First-principles data

| Crystal | Space group | Case | Method | Curie temperature from linear response [K] | lab value |
|---|---|---|---|---|---|
| MgCo | Fd-3m | transition: Curie | r²SCAN linear response, Monte Carlo | 763 | - |
| L12 FeNi3 | Pm-3m | transition: Curie | r²SCAN linear response, Monte Carlo | 1482 | Curie temperature 873 K |
| CsMgMnBi2 | P42/mmc | transition: Curie | r²SCAN linear response, Monte Carlo | 529 | - |